Simulation summary

With r²SCAN+rVV10, we obtain for a short-circuited metal-ferroelectric-metal capacitor of P4mm BaTiO$_3$(001) with RuO$_2$-terminated SrRuO$_3$(001) as the metal (17 cation planes thick, ending in BaO, cubic perovskite SrRuO3 strained to fit the film, abrupt single-domain model, with La in place of all the outermost cations at its top interface, polarized away from the top interface, at the interface that the polarization points away from) (remark: not checked against measurements) a number of contacts from film O to electrode Ru, normalized by interface area of 6.4 per nm², a closest O(film)···Ru(electrode) contact of 2.00 Å, an average O(film)–Ru(electrode) contact distance of 2.00 Å, a number of contacts from film La to electrode O, normalized by interface area of 25.4 per nm², a closest La(film)···O(electrode) contact of 2.61 Å and an average La(film)–O(electrode) contact distance of 2.61 Å.